bare NiSi(010), in the setting Pnma, whose b is the shortest axis, surface Ni atom (bonded to H and 4 Si, and to Ge of the adsorbate; 0.1 Å above the adsorbate-free surface's top heavy atom) beside reacted GeH4 (split into GeH3 (on Ni and Si) and H (on Si)), coverage 0.89 per nm² / r²SCAN ΔSCF on r²SCAN+rVV10 geometries (remark: its lab check passed, but had no case like this; the thin slab distorts; the surface is metastable, as it has a lower form; its calibration, in a metal, may not carry over; other products may be lower) / Ni 2p3/2 binding energy (referenced to the Fermi level, calibrated to one measured line) 853.20 eV